Simulation summary

trigonal SrSb₂O₆ (strontium metaantimonate) (space group P3̄1m), at the lattice parameters of SrBi₂O₆ | MS2 | directionally averaged hole effective mass (harmonic mean) 4.124 mₑ
Na6S5O (space group P31m), +3.6% biaxial strain in the (0001) plane | DFT (PBEsol) (remark: doubtful) | directionally averaged hole effective mass (harmonic mean) 2.293 mₑ
orthorhombic ordered Sn₀.₂₅Si₀.₇₅C (space group Amm2) | GFN1-xTB (tight binding) | directionally averaged hole effective mass (harmonic mean) 0.858 mₑ | polycrystalline shear modulus in the Voigt-Reuss-Hill approximation 118.5 GPa | VRH-averaged elastic modulus E 295.3 GPa
orthorhombic Ba₂TiSnO₆ (barium titanium tin oxide) (space group Pmm2), ε_biax = +0.5% in the (010) plane | DFT (PBE) (remark: doubtful) | directionally averaged hole effective mass (harmonic mean) 1.138 mₑ
monoclinic ordered Zr₀.₅Ti₀.₅Cl₄ (space group P2), ε_biax = +1.5% in the (001) plane | PBE+D3(BJ) (remark: doubtful) | directionally averaged hole effective mass (harmonic mean) 2.046 mₑ
half-Heusler NiTiGe | DFT (PBE) | directionally averaged hole effective mass (harmonic mean) 0.878 mₑ | polycrystalline shear modulus in the Voigt-Reuss-Hill approximation 82.66 GPa | VRH-averaged elastic modulus E 208.3 GPa | elastic stiffness constant C11 237.8 GPa | elastic stiffness constant C12 98.20 GPa
orthorhombic HfSnO₄ (hafnium tin oxide) (space group Cmmm) | rSCAN | directionally averaged hole effective mass (harmonic mean) 1.694 mₑ
BaSnTe2 (space group R-3m) | GLLB-SC (remark: doubtful) | directionally averaged hole effective mass (harmonic mean) 0.379 mₑ
tetragonal In₂MoO₆ (indium molybdenum oxide) (space group P4₂/mnm) | r2SCAN meta-GGA | directionally averaged hole effective mass (harmonic mean) 1.945 mₑ | polycrystalline shear modulus in the Voigt-Reuss-Hill approximation 74.64 GPa | VRH-averaged elastic modulus E 198.0 GPa | elastic stiffness constant C11 230.7 GPa | elastic stiffness constant C12 171.6 GPa
tetragonal ordered Mg₀.₇₅Zn₀.₂₅Se (space group P4/mmm) | optB88-vdW | directionally averaged hole effective mass (harmonic mean) 0.523 mₑ | polycrystalline shear modulus in the Voigt-Reuss-Hill approximation 41.88 GPa | VRH-averaged elastic modulus E 102.4 GPa | elastic stiffness constant C11 116.7 GPa | elastic stiffness constant C12 27.96 GPa
tetragonal CuPb₂TeO₆ (space group I4/m), ε_biax = -1% in the (001) plane | r2SCAN+rVV10 (remark: doubtful) | directionally averaged hole effective mass (harmonic mean) 1.076 mₑ
orthorhombic ordered Hf₀.₇₅Ti₀.₂₅O₂ (space group Immm), ε_biax = +0.75% in the (001) plane | DFT (PBE) | directionally averaged hole effective mass (harmonic mean) 1.954 mₑ